DFT results

## monoclinic ordered Si0.5Ge0.5 [Cm]
HSE06@PBE results
remark: doubtful: the step to a band edge, which was taken from another method's bands, may not hold here
computed band gap: 0.81 eV
observed: Si0.5Ge0.5 (alloy, amorphous): optical gap = 1.43 eV (film, hydrogenated a-Si,Ge:H, about 50 at.% Ge, magnetron sputtered, Tauc plot)